Simulation summary

Calculations on an O atom (bonded to 1 In and 2 Ga at 1.83 to 2.14 Å) (the higher in coupling of 2 such) in amorphous In-Ga oxide (In:Ga = 1:2) (defect-free, quenched sample 8) with LAK on r2SCAN geometries (remark: such values missed their lab check; a learned potential made the glass) yield a ¹⁷O quadrupole coupling constant (C_Q) of 5.47 MHz.
With LAK on r2SCAN geometries, we obtain for an O atom (neighbours Ga at 1.87 Å (which has 5 O), Zn at 1.95 Å (4 O), In at 2.03 Å (5 O); 2.87 Å from the defect) at interstitial H (charge -1; as H on metal; nearest metals Zn at 1.5 Å, Zn at 1.8 Å, Zn at 1.9 Å, Zn at 2.9 Å and Zn at 3.4 Å) in amorphous In-Ga-Zn-O (In:Ga:Zn = 2:1:3) (remark: such values missed their lab check; a learned potential made the glass; usually not the lowest form at this charge; includes a lasting rearrangement of the glass) a ¹⁷O quadrupole coupling constant (C_Q) of 3.82 MHz and an electric field gradient asymmetry parameter of 0.31.
Calculations on an O atom (bonded to 1 In, 1 Ga and 1 Zn; 2.94 Å from the defect) at interstitial H (charge -1; as a hydroxyl; nearest metals Zn at 2.3 Å, Zn at 2.5 Å, Ga at 2.6 Å, Ga at 2.6 Å and Zn at 2.7 Å) in amorphous In-Ga-Zn-O (In:Ga:Zn = 1:3:6) with LAK on r2SCAN geometries (remark: such values missed their lab check; a learned potential made the glass; it may ionize in a larger cell; metals trap two of the electrons, and in HSE06 such forms are almost never as stable as charge +1) yield a ¹⁷O quadrupole coupling constant (C_Q) of 5.29 MHz.
With LAK on r2SCAN geometries, we obtain for an O atom (bonded to 2 Ga and 2 Zn; 2.95 Å from the defect) at interstitial H (charge -1; as H on metal; nearest metals Ga at 1.5 Å, Zn at 2.4 Å, Ga at 2.5 Å, Ga at 2.9 Å and Ga at 3.3 Å) in amorphous gallium zinc oxide with an atomic Ga:Zn ratio of 2:1 (remark: such values missed their lab check; a learned potential made the glass; usually not the lowest form at this charge) a ¹⁷O quadrupole coupling constant (C_Q) of 2.87 MHz.
With r²SCAN, we obtain for an O atom (bonded to 2 In and 1 Zn; 2.92 Å from the defect) at an O vacancy holding two H (charge 0; as two H on metals; the missing O was bonded to 2 In and 1 Zn; nearest metals Zn at 1.9 Å, In at 2.2 Å, In at 2.4 Å, Zn at 3.2 Å and In at 3.4 Å) in amorphous indium zinc oxide with an atomic In:Zn ratio of 5:1 (remark: such values missed their lab check; a learned potential made the glass; the structure isn't a minimum in HSE06; the sign means little, as η is near 1) a ¹⁷O quadrupole coupling constant (C_Q) of 4.41 MHz and an electric field gradient asymmetry parameter of 0.94.
With r²SCAN, we obtain for an O atom (bonded to 1 Ga and 2 Zn; 3.44 Å from the defect) at an O vacancy with one H 3.9 Å away (charge -1; as H on metal; the missing O was bonded to 3 Ga; the metals nearest to the vacant site are Ga at 1.3 Å, Ga at 1.5 Å, Zn at 1.8 Å, Zn at 3.2 Å and Zn at 3.3 Å) in amorphous gallium zinc oxide with an atomic Ga:Zn ratio of 1:1 (remark: such values missed their lab check; a learned potential made the glass; metals trap two of the electrons) a ¹⁷O quadrupole coupling constant (C_Q) of 5.06 MHz and an electric field gradient asymmetry parameter of 0.58.
With LAK on r2SCAN geometries, we obtain for an O atom (bonded to 2 Ga and 1 Zn; 2.88 Å from the defect) at an O vacancy with one H 2.5 Å away (charge -1; as H on metal; the missing O was bonded to 4 In; the metals nearest to the vacant site are In at 1.9 Å, In at 2.0 Å, In at 2.5 Å, In at 2.7 Å and Ga at 3.6 Å) in reduced-density amorphous InGaZnO₄ (ρ = 5.53 g cm⁻³) (remark: such values missed their lab check; a learned potential made the glass; metals trap two of the electrons, and in HSE06 such forms are almost never as stable as charge +1; includes a lasting rearrangement of the glass) a ¹⁷O quadrupole coupling constant (C_Q) of 5.56 MHz.
Calculations on an O atom (bonded to 3 In and 1 Zn at 2.17 to 2.25 Å) in amorphous In-Ga-Zn oxide (In:Ga:Zn = 10:1:1) (defect-free, quenched sample 5) with LAK on r2SCAN geometries (remark: such values missed their lab check; a learned potential made the glass) yield a ¹⁷O quadrupole coupling constant (C_Q) of 3.51 MHz.
Calculations on an O atom (bonded to 4 In; 3.11 Å from the defect) at an O vacancy holding one H (charge +1; as H on metal; the missing O was bonded to 3 In; nearest metals In at 2.1 Å, In at 2.2 Å, In at 2.9 Å, In at 3.7 Å and In at 3.7 Å) in amorphous In-Ga-Zn-O (In:Ga:Zn = 4:1:1) with HSE06 on r2SCAN geometries (remark: such values missed their lab check; a learned potential made the glass) yield a ¹⁷O quadrupole coupling constant (C_Q) of 2.48 MHz.
With HSE06 on r2SCAN geometries, we obtain for an O atom (bonded to 2 In, 1 Ga and 1 Zn; 2.86 Å from the defect) at interstitial H (charge -1; as a hydroxyl; nearest metals Ga at 2.3 Å, Zn at 2.4 Å, In at 2.7 Å, Zn at 2.8 Å and In at 2.9 Å) in amorphous In-Ga-Zn-O (In:Ga:Zn = 5:1:3) (remark: such values missed their lab check; a learned potential made the glass; it may ionize in a larger cell; metals trap two of the electrons, and in HSE06 such forms are almost never as stable as charge +1; includes a lasting rearrangement of the glass) a ¹⁷O quadrupole coupling constant (C_Q) of 3.51 MHz.
Calculations on an O atom (bonded to 3 Ga; to 1 In and 3 Ga without the defect; 3.48 Å from the defect) at an O vacancy holding one H (charge +1; as H on metal; the missing O was bonded to 1 In, 2 Ga and 1 Zn; nearest metals Ga at 2.0 Å, Zn at 2.1 Å, In at 2.3 Å, Ga at 2.4 Å and Ga at 3.4 Å) in amorphous In-Ga-Zn-O (In:Ga:Zn = 2:3:1) with HSE06 on r2SCAN geometries (remark: such values missed their lab check; a learned potential made the glass; includes a lasting rearrangement of the glass) yield a ¹⁷O quadrupole coupling constant (C_Q) of 4.01 MHz.
Calculations on an O atom (bonded to 1 Ga and 2 Zn; 3.78 Å from the defect) at an O vacancy with one H 2.8 Å away (charge -1; as H on metal; the missing O was bonded to 3 Ga; the metals nearest to the vacant site are Ga at 1.5 Å, Ga at 1.6 Å, Ga at 2.3 Å, Ga at 2.9 Å and Ga at 3.1 Å) in amorphous gallium zinc oxide with an atomic Ga:Zn ratio of 5:1 with r²SCAN (remark: such values missed their lab check; a learned potential made the glass; metals trap two of the electrons) yield a ¹⁷O quadrupole coupling constant (C_Q) of 5.01 MHz and an electric field gradient asymmetry parameter of 0.59.
With r²SCAN, we obtain for an O atom (bonded to 2 In and 2 Ga; to 1 In and 2 Ga without the defect; 2.80 Å from the defect) at an O vacancy holding one H (charge +1; as H on metal; the missing O was bonded to 1 In and 2 Ga; nearest metals Ga at 2.1 Å, In at 2.5 Å, Ga at 2.6 Å, Ga at 3.2 Å and Ga at 3.4 Å) in amorphous In-Ga-Zn oxide (In:Ga:Zn = 1:4:1) (remark: such values missed their lab check; a learned potential made the glass) a ¹⁷O quadrupole coupling constant (C_Q) of 2.25 MHz and an electric field gradient asymmetry parameter of 0.57.
With r2SCAN with semicore states, we obtain for an O atom (bonded to 4 In at 2.11 to 2.33 Å) in amorphous In2O3 (defect-free, quenched sample 7) (remark: such values missed their lab check; a learned potential made the glass) a ¹⁷O quadrupole coupling constant (C_Q) of 2.31 MHz.
Calculations on an O atom (bonded to 1 Ga and 2 Zn; 2.56 Å from the defect) at interstitial H (charge -1; as a hydroxyl; nearest metals Ga at 2.3 Å, Ga at 2.5 Å, Ga at 2.5 Å, Zn at 3.0 Å and Zn at 3.5 Å) in amorphous gallium zinc oxide with an atomic Ga:Zn ratio of 1:2 with HSE06 on r2SCAN geometries (remark: such values missed their lab check; a learned potential made the glass; metals trap two of the electrons, and in HSE06 such forms are almost never as stable as charge +1) yield a ¹⁷O quadrupole coupling constant (C_Q) of 4.78 MHz.
Calculations on an O atom (bonded to 2 In and 2 Zn; 2.66 Å from the defect) at interstitial H (charge -1; as a hydroxyl; nearest metals Zn at 2.2 Å, Zn at 2.5 Å, Zn at 2.6 Å, In at 2.8 Å and In at 2.9 Å) in amorphous indium zinc oxide with an atomic In:Zn ratio of 1:2 with r²SCAN (remark: such values missed their lab check; a learned potential made the glass; it may ionize in a larger cell; metals trap two of the electrons, and in HSE06 such forms are almost never as stable as charge +1; the sign means little, as η is near 1) yield a ¹⁷O quadrupole coupling constant (C_Q) of -2.76 MHz and an electric field gradient asymmetry parameter of 0.92.
With LAK on r2SCAN geometries, we obtain for an O atom (bonded to 3 In; 2.76 Å from the defect) at interstitial H (charge -1; as H on metal; nearest metals Zn at 1.6 Å, In at 1.9 Å, In at 2.3 Å, Zn at 3.0 Å and Zn at 3.5 Å) in amorphous In-Ga-Zn-O (In:Ga:Zn = 3:1:1) (remark: such values missed their lab check; a learned potential made the glass; usually not the lowest form at this charge) a ¹⁷O quadrupole coupling constant (C_Q) of 5.16 MHz.
With r2SCAN with semicore states, we obtain for an O atom (bonded to 1 In and 2 Ga at 1.82 to 2.19 Å) in amorphous indium gallium oxide with an atomic In:Ga ratio of 1:5 (defect-free, quenched sample 4) (remark: such values missed their lab check; a learned potential made the glass) a ¹⁷O quadrupole coupling constant (C_Q) of 5.79 MHz.
With r2SCAN with semicore states, we obtain for an O atom (bonded to 4 In at 2.12 to 2.25 Å) in amorphous In-Ga oxide (In:Ga = 2:1) (defect-free, quenched sample 3) (remark: such values missed their lab check; a learned potential made the glass; the sign means little, as η is near 1) a ¹⁷O quadrupole coupling constant (C_Q) of 2.68 MHz.
With LAK on r2SCAN geometries, we obtain for an O atom (bonded to 1 In, 1 Ga and 1 Zn at 1.86 to 2.15 Å) in amorphous In-Ga-Zn-O (In:Ga:Zn = 2:1:1) (defect-free, quenched sample 8) (remark: such values missed their lab check; a learned potential made the glass; the sign means little, as η is near 1) a ¹⁷O quadrupole coupling constant (C_Q) of 5.26 MHz.
With HSE06 on r2SCAN geometries, we obtain for an O atom (bonded to 1 In and 2 Ga; 3.13 Å from the defect) at an O vacancy (charge +2; the missing O was bonded to 2 In and 1 Ga; nearest metals Ga at 2.3 Å, In at 2.5 Å, In at 2.6 Å, Zn at 2.9 Å and In at 3.1 Å) in amorphous In-Ga-Zn-O (In:Ga:Zn = 3:2:1) (remark: such values missed their lab check; a learned potential made the glass) a ¹⁷O quadrupole coupling constant (C_Q) of 4.11 MHz.
Calculations on an O atom (bonded to 2 In and 2 Zn; 3.53 Å from the defect) at interstitial H (charge -1; as a hydroxyl; nearest metals In at 2.2 Å, In at 2.5 Å, Zn at 2.5 Å, In at 2.9 Å and Zn at 3.2 Å) in amorphous indium zinc oxide with an atomic In:Zn ratio of 2:1 with HSE06 on r2SCAN geometries (remark: such values missed their lab check; a learned potential made the glass; it may ionize in a larger cell; metals trap two of the electrons, and in HSE06 such forms are almost never as stable as charge +1) yield a ¹⁷O quadrupole coupling constant (C_Q) of 3.76 MHz.
With HSE06 on r2SCAN geometries, we obtain for an O atom (bonded to 1 In and 3 Zn; 2.79 Å from the defect) at interstitial H (charge -1; as H on metal; nearest metals Zn at 1.7 Å, Zn at 1.8 Å, Zn at 2.2 Å, Zn at 2.7 Å and Zn at 2.7 Å) in amorphous indium zinc oxide with an atomic In:Zn ratio of 1:5 (remark: such values missed their lab check; a learned potential made the glass; usually not the lowest form at this charge) a ¹⁷O quadrupole coupling constant (C_Q) of 1.37 MHz.
Calculations on an O atom (bonded to 3 Ga; 3.11 Å from the defect) at an O vacancy (charge +2; the missing O was bonded to 4 Ga; nearest metals Ga at 2.0 Å, Ga at 2.1 Å, Ga at 2.5 Å, Ga at 2.7 Å and Ga at 3.1 Å) in a-Ga₂O₃ with LAK on r2SCAN geometries (remark: such values missed their lab check; a learned potential made the glass) yield a ¹⁷O quadrupole coupling constant (C_Q) of 4.86 MHz.